Computed values

According to PBEsol ΔSCF on r2SCAN geometries, interstitial H next to interstitial H in MgO [Fm-3m] (charge 0, atom: Mg with 6 O at 1.92 to 2.14 Å, 2.6 Å from the defect) (remark: such values missed their lab check, which had only other elements; the frozen core may make Mg's shifts 10 to 20% too large) has a ΔBE(Mg 2p) vs. defect-free bulk of -0.22 eV.